Simulation summary

Compound, Case, Functional, Remark, Quadrupole coupling C_Q of ¹⁷O [MHz]
a-InGaZnO4 at a low density of 4.75 g/cm³, "O atom (bonded to 1 In and 2 Ga; 2.91 Å from the defect) at an O vacancy holding one H (charge -1; as H on metal; the missing O was bonded to 1 In, 1 Ga and 2 Zn; nearest metals Zn at 1.7 Å, Ga at 2.0 Å, Zn at 2.3 Å, In at 2.5 Å and Zn at 3.2 Å)", HSE06 on r²SCAN geometries, "such values missed their lab check; a learned potential made the glass; it may ionize in a larger cell; metals trap two of the electrons, and in HSE06 such forms are almost never as stable as charge +1", 6.28